CoCr<sub>3</sub> (Pm-3n), under uniaxial strain of +1.6% in the [001] direction, other dimensions fixed; PET-OMat-S (machine-learned potential); strain energy 3.509 meV per atom; applied uniaxial stress (σ > 0 for tension) 6.118 GPa
Al<sub>2</sub>AuCuSe<sub>4</sub> (I-4); r2SCAN meta-GGA; computed bandgap 1.06 eV
GaFe<sub>6</sub>Si (P-6m2); r2SCAN-L; magnetic moment per atom 1.65 Bohr magnetons per atom
IrMgRbCl<sub>6</sub> (P312); PET-MAD-S 1.6 (machine-learned potential); elastic stiffness constant C<sub>44</sub> 8.51 GPa; Poisson's ratio (Hill) 0.294; polycrystalline longitudinal elastic wave velocity v<sub>l</sub> 3.200 km/s; polycrystalline shear wave velocity 1.729 km/s; Debye temperature (elastic) 188.7 K